With r2SCAN meta-GGA, we obtain for substitutional P on the N site (3-fold site) in h-W₂N₃ (substitution level 1/24) a near-Fermi-level density of states (DOS, window half-width ≈ 0.4 eV) of 0.317 states/eV per atom.

With r2SCAN meta-GGA, we obtain for La5YBi2Te4 (C2) a near-Fermi-level density of states (DOS, window half-width ≈ 0.4 eV) of 0.578 states/eV per atom, an arithmetic mean of the Voigt and Reuss shear moduli of 28.43 GPa, a polycrystalline Young's modulus (Hill) of 72.99 GPa, an excess enthalpy over a mechanical mixture of Immm Y₃BiTe₂ and Immm La₃BiTe₂ of 5.179 meV/atom, a ν (Hill average) of 0.283 and an isotropic aggregate VP of 3.691 km/s.

With r2SCAN meta-GGA, we obtain for substitutional Ag on the Rh site in BaRhB (barium rhodium boride) (P4/nmm, no. 129) (substitution level 1/8) a near-Fermi-level density of states (DOS, window half-width ≈ 0.4 eV) of 0.608 states/eV per atom.

Calculations on the Ti-Fe-Co-Rh compound Ti₈FeCoRh₂ (I4/mmm, no. 139) with r2SCAN meta-GGA yield a near-Fermi-level density of states (DOS, window half-width ≈ 0.4 eV) of 0.781 states/eV per atom and an excess enthalpy over a mechanical mixture of P4/mmm Ti₄CoRh and P4/mmm Ti₄FeRh of -0.544 meV/atom.